Simulation summary

Th diffusion along the Ir(111)/Ti-terminated TiN(111) coincidence interface, 16:13 coincidence cell, rotation angle 13.9°, TiN strained by 0.8% and 0.8% / RPBE (remark: the same calculation in r2SCAN missed its lab check; an idealized interface) / migration barrier of the pair of substitutional Th and a vacancy on Ir sites (along [-101]): 2.48 eV / migration barrier of the pair of substitutional Th and a vacancy on Ir sites (along [1-21]): 2.48 eV